Simulation summary

According to HSE06 on r²SCAN geometries, shear displacement of 1/6[11-2] across the (111) slip plane in Si (silicon) (Fd-3m) (in the glide set, under 2% compressive biaxial strain in the plane) (remark: not checked against measurements) has a unstable stacking fault energy (relaxed only along the normal) of 2064 mJ/m² and a fault energy after the whole slip (relaxed only along the normal) of 26.6 mJ/m².

According to r²SCAN+rVV10, Mo(CO)6 adsorbed on amorphous SiO2 slab terminated by 4.1 F per nm² (1.45 nm² cell) (remark: not checked against measurements; one patch of a glass that a learned potential made; the slab has a lower form) has a molecular adsorption energy (negative if bound) of -0.66 eV.

According to PBEsol, wurtzite GaN with 12.5% Zn and 4.17% Mo on the cation sublattice (stress-free, one quasi-random Ga40Zn6Mo2N48 cell, single domain) (remark: not checked against measurements; the gap is narrow, which makes responses unsure) has a piezoelectric constant e33 of 0.79 C/m², a piezoelectric constant e31 of -0.42 C/m², a piezoelectric constant e15 of -0.23 C/m² and a piezoelectric constant e31,f of a clamped film of -0.64 C/m².

At the LAK + a wind-force scattering model level, the vacancy-mediated Al self-diffusion jump in Ni5Al3 (Cmmm) (3.28 Å jump with fractional vector 0, -0.44, 0, from the 4j Al site to an equivalent one, with the a axis shorter than b) (remark: the same calculation in r2SCAN missed its lab check; its sign is often wrong in transition metals) shows an electron-wind coefficient K, the wind's effective charge times the resistivity (negative if pushed along the electron flow) (current along the jump) of 130 μΩ cm.

At the scalar-relativistic MP2 level, a single gas-phase pair of neutral B and Na atoms (lowest electronic state found, relative to the separate atoms) (remark: not checked against measurements) shows an interaction energy (2 Å apart) of -0.100 eV and an interaction energy (2.2 Å apart) of -0.580 eV.

According to r²SCAN with semicore states, an O atom (bonded to 2 In and 2 Ga at 1.86 to 2.52 Å) in amorphous ternary oxide containing indium and gallium in a mole ratio of 1 to 1 (defect-free, quenched sample 2) (remark: such values missed their lab check; a learned potential made the glass) has a quadrupole coupling C_Q of ¹⁷O of 4.37 MHz.

At the r²SCAN+rVV10 level, an adsorbed W cluster of 6 atoms on fluorinated alpha-Al2O3 (0001) having 15.3 F/nm² in bridging positions (lowest heaped or upright form) shows a shortest W-W distance within the cluster of 2.36 Å, a shortest distance to a surface F atom of 2.35 Å, a net Bader charge on the cluster of 0.09 e, a net Hirshfeld spin moment on the cluster of 2.0 μB and an adhesion energy against the free cluster frozen in this shape (positive if bound) of 0.83 eV.

At the HSE06 level, a pair made of a H interstitial and Sr at the Hf position in monoclinic hafnium oxide (net spin 1 μB at charge -2 and 0 μB at charge -3) (remark: one charge is never the lowest (negative U); the pair isn't bound at some charges; one vibration describes it poorly; such values missed their lab check) shows a Huang Rhys factor (charge -2, from the geometry of charge -3) of 59, an effective phonon energy (charge -2, along the -2/-3 configuration coordinate) of 24 meV, a Huang Rhys factor (charge -3, from the geometry of charge -2) of 67 and an effective phonon energy (charge -3, along the -2/-3 configuration coordinate) of 31 meV.

At the PBE0-D3(BJ)//ωB97X-D3(BJ) level, the gas-phase dissociative ionization e⁻ + InMe(nBu) → InMe + nBu⁺ (rearranged) + 2 e⁻ (remark: not checked against measurements) shows a thermochemical threshold energy at 0 K of 7.96 eV.

At the ωB97M-V//r²SCAN+rVV10 level, the reaction Al(acac)2* + F* + Sn(acac)2(g) → Al(acac)3* + SnF(acac)(g) at a top Al atom (originally bonded to 5 F) on 5-fold site of α-AlF3(01-12) (1.92 nm² cell) (remark: not checked against measurements; a state may be metastable) shows a reaction energy of the ligand's uptake of 1.23 eV.

At the B3LYP-D4/C-PCM with no outer waters level, [Zn(C2H7NO)(H2O)4]²⁺(aq) (octahedral, singlet, ligand bound by 1 alcohol OH and 1 amine N, protonated at coordinated alcohol O; ligand, in any protonation state: ethanolamine) shows a bond length from Zn to the ligand's amine N of 2.093 Å, a bond length from Zn to the ligand's alcohol OH of 2.189 Å, a shortest bond length from Zn to water of 2.125 Å and a longest bond length from Zn to water of 2.167 Å.

According to r²SCAN+rVV10, a shorted capacitor of tetragonal (P4mm) BaTiO3 (001) between TiN(001) electrodes (17 cation planes thick, ending in TiO2, rock-salt TiN strained to fit the film, abrupt single-domain model, at the interface that the polarization points toward) (remark: not checked against measurements; the electrode is strained by up to 6.1%) has an areal density of contacts from the film's Ti to the electrode's Ti of 25.4 per nm², a shortest length of contacts from the film's Ti to the electrode's Ti of 2.83 Å, a mean length of contacts from the film's Ti to the electrode's Ti of 2.83 Å, an areal density of contacts from the film's Ba to the electrode's Ti of 25.4 per nm², a shortest length of contacts from the film's Ba to the electrode's Ti of 4.48 Å and a mean length of contacts from the film's Ba to the electrode's Ti of 4.48 Å.

At the detailed balance with unit sticking on optB88-vdW//rev-vdW-DF2 level, adsorbed C2H4 on Si-terminated NiSi2(111) (remark: the same calculation in rev-vdW-DF2 missed its lab check on binding energies) shows a log10 of the desorption rate constant in s⁻¹ (200 °C) of 5.3, a log10 of the desorption rate constant in s⁻¹ (300 °C) of 7.3 and a log10 of the desorption rate constant in s⁻¹ (400 °C) of 8.7.

At the RPBE level, an adsorbed antimony cluster of 6 atoms on the clean Ti-terminated TiN(111) surface (lowest form found, unreacted with the surface) (remark: the same calculation in r2SCAN+rVV10 missed its lab check; a larger cell may hold a lower, longer shape; the slab's magnetism may be an artefact) shows a binding energy per atom against free atoms (positive if bound) of 4.08 eV, an energy to split into adsorbed clusters of 4 and 2 atoms of -0.64 eV and an energy to split into adsorbed clusters of 3 and 3 atoms of -0.66 eV.

At the HSE06+rVV10 on r²SCAN+rVV10 geometries level, single Li atom on free-standing ML 1H-MoS2 with an in-plane S divacancy, both vacancies in the top face at adjacent sites (where it lands from above, in a periodic sheet of 79 atoms) shows a highest filled level relative to the vacuum (on the atom's side) of -5.46 eV and a lowest empty level relative to the vacuum (on the atom's side) of -4.46 eV.

At the r2SCAN level, copper-on-aluminum-site plus aluminum monovacancy pair in CuAl (C2/m) (cell with β = 125°) (remark: this method missed its lab check on diffusion in compounds; its lowest form is Cu vacancy plus 2 × Cu on Al's site; a lower path may exist) shows a migration barrier (along a) of 1.57 eV, an activation energy of diffusion, formation plus migration (along a, stoichiometric crystal at 300 °C) of 2.92 eV, a migration barrier counted from the lowest metastable state on its path (along a) of 1.40 eV, a migration barrier (along b) of 1.24 eV, an activation energy of diffusion, formation plus migration (along b, stoichiometric crystal at 300 °C) of 2.59 eV and a saddle-point energy relative to the unreconstructed defect (along b) of 1.07 eV.

According to LAK + Landauer transport, P-for-Ni substitution at the (110) twin boundary of MnP-structure NiSi (2.94 solute atoms per nm²) (remark: the same calculation in r2SCAN missed its lab check on pure metals' clean boundaries; may not be converged) has a specific resistance added to the clean boundary's of 1.28 fΩ m², a specific resistance of 2.47 fΩ m², a mean electron reflection probability of 59.7 % and a Landauer conductance per area of 0.2418 ×10¹⁵ S/m².

According to HSE06 on r²SCAN geometries, an O atom (bonded to 4 In; 3.46 Å from the defect) at an O vacancy (charge 0; the missing O was bonded to 2 In, 1 Ga and 1 Zn; nearest metals Ga at 1.8 Å, In at 2.1 Å, In at 2.1 Å, Zn at 2.5 Å and Ga at 3.5 Å) in a-In–Ga–Zn–O with cation ratio In:Ga:Zn = 5:1:3 (remark: such values missed their lab check; a learned potential made the glass) has a quadrupole coupling C_Q of ¹⁷O of -2.26 MHz.

According to rev-vdW-DF2, an adlayer of PtCp on Si-terminated PtSi(011) (axes b < a < c) (1.58 nm² cell) has a work function (0.6 per nm²) of 4.28 eV, a mean Bader charge per adsorbate (0.6 per nm²) of -0.44 e, a work function (1.9 per nm²) of 4.23 eV, a mean Bader charge per adsorbate (1.9 per nm²) of -0.77 e, a work function (2.5 per nm²) of 4.03 eV and a mean Bader charge per adsorbate (2.5 per nm²) of -0.75 e.

According to ωB97M-V/SMD//B3LYP-D4, TS1 for Al–O cleavage by HF in the Al2O3 cluster model AlF2(H2O)-OAl(OH)2(H2O) in aqueous solution (3 further explicit waters, etchant at 1 mol/L, a path on which the metal first binds the new group; at this point: Al-F forms and H transfer) has a Al-O Wiberg bond order (bond to the leaving group) of 0.38, an intrinsic atomic orbital charge on the central Al of 1.57 e, an intrinsic atomic orbital charge on the leaving O of -0.89 e and a Al-F Wiberg bond order (forming bond) of 0.10.

According to r²SCAN+rVV10, Lu- and Ta-codoped o-ZrO2 (Pca2₁), Lu at 12.5% and Ta at 12.5% of the cation sublattice (stress-free, one quasi-random Zr24Lu4Ta4O64 cell) has a mean Bader charge of Lu of 2.22 e, a mean Bader charge of Zr of 2.69 e, a mean Bader charge of Ta of 3.03 e and a mean Bader charge of O of -1.34 e.

According to r²SCAN+rVV10//rev-vdW-DF2, the transformation of surface-bound Hf(NH2)I2 into surface-bound Hf(HI)(NH)I on the hafnium/nitrogen-terminated (100) face of HfN (remark: this method puts whole depositions too far uphill; the program warned about an electronic state) has a reaction energy (each species adsorbed separately) of 2.34 eV.

According to HSE06, N on O's site in amorphous In-Ga oxide (In:Ga = 1:2) (at an O site originally bonded to Ga at 1.90 Å, Ga at 1.90 Å, Ga at 1.97 Å, In at 2.54 Å) (remark: a learned potential made the glass; not checked against measurements, and a related check on crystals missed; the RPA puts such levels lower in energy; one site in one model) has a transition level below conduction band (+1/-1) of 1.47 eV.

According to HSE06 on r²SCAN geometries, an O atom (bonded to 2 In, 1 Ga and 1 Zn; 3.08 Å from the defect) at interstitial H (charge +1; as a hydroxyl; nearest metals In at 2.4 Å, Zn at 2.5 Å, Zn at 2.6 Å, In at 2.6 Å and Ga at 2.7 Å) in non-crystalline InGaZnO4 (remark: such values missed their lab check; a learned potential made the glass) has a quadrupole coupling C_Q of ¹⁷O of 3.60 MHz.

At the harmonic transition-state theory on r²SCAN+rVV10//rev-vdW-DF2 level, the reaction MoOCl4* → MoOCl3* + Cl* on Mo(110) precovered with 5.3 O per nm² (1.12 nm² cell) (remark: the same calculation in rev-vdW-DF2 missed its lab check on clean surfaces' barriers; the layer rearranges into a higher form than its reference, and a lower one may exist; an adsorbed state may be short-lived; it may split as it lands) shows a log10 of the forward rate constant in s⁻¹ (200 °C) of 12.1, a log10 of the forward rate constant in s⁻¹ (300 °C) of 12.2 and a log10 of the forward rate constant in s⁻¹ (400 °C) of 12.2.

At the LDA level, layered hexagonal phase of GaN with a scandium cation fraction of 50%, constrained to stay flat (clamped to the wurtzite phase's (0001) plane at -2% biaxial strain, one quasi-random Ga24Sc24N48 cell) (remark: not checked against measurements) shows a lattice constant a of 3.291 Å and a lattice constant c of 4.722 Å.

According to r²SCAN with semicore states, an In atom (bonded to 6 O at 2.12 to 2.37 Å) in a-In–Ga–Zn–O with cation ratio In:Ga:Zn = 2:1:2 (defect-free, quenched sample 4) (remark: such values missed their lab check, which had only other elements; a learned potential made the glass) has a quadrupole coupling C_Q of ¹¹⁵In of 285 MHz.

According to DD-PBE0 on HSE06 geometries, an Y vacancy in bixbyite yttrium oxide (charge +1, spin 1, on the Y site with 6 O at a mean 2.28 Å, about C1 symmetry, nucleus: Y with 6 O at 2.23 to 2.32 Å, 2.28 Å from the atom with the most spin) (remark: the state is in doubt; the isotropic part lacks core polarization) has an isotropic ⁸⁹Y hyperfine coupling a of 2.56 MHz and an axial ⁸⁹Y hyperfine coupling b (A∥ = a + 2b) of -0.44 MHz.

According to ωB97X-D3(BJ), the exchange reaction RhF6(g) + Al(CH3)3(g) → Rh(CH3)F5(g) + Al(CH3)2F(g) has a Rh-F distance (reacting bond in the first reactant) of 1.81 Å, a Rh-F Mayer bond order (reacting bond in the first reactant) of 0.90, a Hirshfeld charge on the Rh in the first reactant of 1.05 e, a Al-C distance (reacting bond in the second reactant) of 1.96 Å, a Al-C Mayer bond order (reacting bond in the second reactant) of 1.05 and a Hirshfeld charge on the Al in the second reactant of 0.59 e.

At the ωB97M-V//ωB97X-D3(BJ) level, gaseous RuMeCl2 (name: dichloro(methyl)ruthenium) shows a Ru 4d share of the orbital emptied by vertical ionization of 93 % and a root-mean-square radius of the orbital emptied by vertical ionization of 1.2 Å.

At the rev-vdW-DF2 level, CH3CH2C(C)O* + O* → CH3CHC(C)O* + OH* on Ru(10-15) (remark: not checked against measurements) shows a reaction energy (each species adsorbed separately) of 0.03 eV.

At the r²SCAN+rVV10 level, the reaction AsH2C(CH3)3(g) → AsHC(CH3)3* + H* (dissociative adsorption; AsHC(CH3)3 goes to the In atom and H to the P atom) at two bonded surface atoms (bare In and bare P) on clean InP(110) (1.47 nm² cell) shows a zero-point correction to the activation barrier (from the adsorbed state) of -0.10 eV, a zero-point correction to the transition-state energy (relative to the separated reactants) of -0.09 eV, a zero-point correction to the adsorption energy before reaction of 0.01 eV and a zero-point correction to the reaction energy (from the separated reactants to the product) of 0.01 eV.